DFT results

We ran binary-encounter-Bethe (BEB) theory on Hartree-Fock orbitals with an ωB97M-V threshold on gaseous CoF(CO)2 (name: dicarbonylfluorocobalt) (remark: not checked against measurements; Hartree-Fock's electronic state may differ from DFT's) and found that its electron-impact ionization rate coefficient (Maxwellian electrons, kT = 2 eV) is 9.1e-17 m³/s, its electron-impact ionization rate coefficient (Maxwellian electrons, kT = 3 eV) is 7.4e-16 m³/s, its electron-impact ionization rate coefficient (Maxwellian electrons, kT = 5 eV) is 5.6e-15 m³/s and its electron-impact ionization rate coefficient (Maxwellian electrons, kT = 10 eV) is 3.8e-14 m³/s.